DFT results

- ordered Cd0.2Hg0.8Te (I-4, no. 82): PBEsol formation energy -0.19 eV atom⁻¹
- In3LiSc3Si2 (P-62m, no. 189): r²SCAN mean atomic volume 19.4 Å³ per atom
- Cu2BaSiS4 (I-42m, no. 121): PET-MAD-S 1.6 (machine-learned potential) formation energy -1.07 eV atom⁻¹
- SnRu2Ti (Fm-3m, no. 225), lattice fixed to that of ZrRu2Sn: r²SCAN (remark: without LO-TO splitting) highest phonon wavenumber at q = 0 (without LO–TO splitting) 195 cm^-1
- CaV2O6 (C2/m): PBEsol static k value 11.1; vs measured: static permittivity = 10.2 (ceramic, microwave frequency)
- Y2CuAl (Fm-3m): HSE06 (remark: without LO-TO splitting) highest phonon wavenumber at q = 0 (without LO–TO splitting) 248 cm^-1
- AgScTe2 (P-421m, no. 113): PET-OMAD-S (machine-learned potential) mean atomic volume 25.4 Å³ per atom
- CaSb (P63/mmc, no. 194): LDA theoretical bandgap energy 0.00 eV